{"formula": "a shorted capacitor of wurtzite Al0.67Sc0.33N (0001) between Ti-ended TiN(111) electrodes", "case": "8 cation planes thick, ordered alloy with zigzag chains of the rarer cation, rock-salt TiN strained to fit the film, abrupt single-domain model, polarized from bottom to top, with one added N atom in the layer of cation plane 4 from the bottom, one per 55 Å², neutral cell", "xc": "LDA on r2SCAN+rVV10 geometries", "remark": "not checked against measurements; the electrode is strained by up to 5.6%", "formation energy of the added N, relative to N2 at 0 K, uncorrected [eV]": 1.85}